lithium hydroxide (P4/nmm), 2D slab, 5 layers by MACE-MPA-0+D3(BJ) (machine-learned potential) -> cleavage energy 0.32 J/m2
(11-20)-oriented In5P2AsSb2 surface (R3m), 6.5 Å film by HSEsol -> calculated smallest direct gap 1.093 eV
Ti (Fm-3m), (001) surface, 6.1 Å film by DFT-r2SCAN -> work function 3.94 eV; vs lab value: Ti (P63/mmc): work function = 4.16 eV (thermionic)
(11-20)-oriented InGa2AsSb2 surface (P3m1), 6.5 Å film by PBE+D4 (remark: doubtful: the gap is so narrow that the bands may be crossed or inverted) -> calculated band gap 0.11 eV